First-principles data

the aqueous equilibrium [Bi(NH2OH)(H2O)7]³⁺ ⇌ [Bi(NH2OH)(OH)(H2O)5]²⁺ + H2O + H⁺, ligand, in any protonation state: hydroxylamine / PBE0-D3(BJ)/SMD//B3LYP-D4 with 12 explicit outer waters (remark: the same calculation in ωB97M-V/SMD missed its lab check; the method's mean absolute error on like measurements is 2.2 log units) / pKa value at 25 °C: -0.1